{"formula": "free-standing (110) slab of monoclinic (P21/c) Hf0.5Zr0.5O2 with 8 cation layers", "case": "hafnium and zirconium occupying alternate planes, 3 HF added to each face of the 38 Å² cell", "xc": "r²SCAN+rVV10", "remark": "not checked against measurements; sensitive to the arrangement of H", "average bond length of OH bonded to 3 cations on the surface with the lower vacuum level [Å]": 2.27, "mean q_Bader of OH bound to 3 cations (face with lower E_vac) [e]": -0.68, "mean bond length of H2O with 1 nearest-neighbour cation at the face of lower vacuum energy [Å]": 2.20, "average net Bader charge of H2O with 1 cation neighbor at the lower-vacuum-level surface [e]": 0.06}